First-principles data

According to PET-OMAD-S (machine-learned potential), monoclinic In$_{2}$GaAlN$_{4}$ (#6) has an alloy formation enthalpy from the Pm parent compounds Ga$_{3}$AlN$_{4}$ and In$_{3}$AlN$_{4}$ of -2.231 meV per atom.